Within r2SCAN, cubic Tb₄WGa₁₂ (space group Im-3m, No. 229) is found to have a volume of 18.8 Å³/atom.
HfSiAs (space group Pnma) was studied in r2SCAN, where its net moment equals 0.00 μB/atom.
Within r2SCAN, orthorhombic MgSi₂O₅ (space group Pnna, No. 52) is found to have a net moment of 0.00 μB/atom.
Within r2SCAN+rVV10, monoclinic Li₅Be₄Mo₈Si₁₂N₃₂ (space group C2/m, No. 12) is found to have a volume of 9.6 Å³/atom.
Within r2SCAN, Ti3Ge3Sb2As (space group P4/nmm) is found to have a volume of 18.1 Å³/atom.
Within r2SCAN, tetragonal Y₆N₇ (space group P4/mmm, No. 123) (remark: the magnetic order is undecided) is found to have a largest atomic moment of 0.18 μB, a magnetisation of 0.06 T, a size of the spin polarisation at Fermi level of 41 % and a lead of parallel spins over the best other order of 0.0 meV per magnetic atom.
orthorhombic Sc₂Ti₃Ge₄(120) (space group Pnma, No. 62) was studied in r2SCAN, where its work function equals 3.95 eV.
tetragonal Sr₈O₇ (space group P4/mmm, No. 123) was studied in r2SCAN+rVV10, where its bulk modulus equals 78 GPa.
The (01-13) surface of Li3YSb2 (space group P-3m1) was studied in r2SCAN+rVV10, where its surface energy equals 0.75 J/m2.
Within HSE06, Sc2Cr3O12 (space group Pbcn) is found to have a theoretical band gap of 3.71 eV.
monoclinic Hf₃NiAl₈ (space group C2/m, No. 12) was studied in r2SCAN, where its bulk modulus equals 123 GPa.
trigonal Li₂Sc₂Hf₂N₅ (space group P-3m1, No. 164) was studied in r2SCAN, where its volume equals 10.7 Å³/atom.